Simulation summary

Calculations on [As(HPO4)(OH)4]⁻ in aqueous solution (trigonal bipyramidal, singlet, ligand bound by 1 phosphoryl O, protonated at phosphoryl O; ligand, in any protonation state: phosphate) with ωB97M-V/SMD//B3LYP-D4 with no outer waters yield a Wiberg bond order from As to the ligand's phosphoryl O of 0.54, a lowest As–OH Wiberg bond index of 0.67 and a largest As–O(hydroxo) Wiberg bond index of 0.82.